Computed values

| crystal | symmetry | system | functional | volume [Å3/atom] |
|---|---|---|---|---|
| P2O2Te | Pna21 | - | r2SCAN+rVV10 | 20 |
| PdP | Pnma | nonmagnetic calculation | r2SCAN+rVV10 | 15 |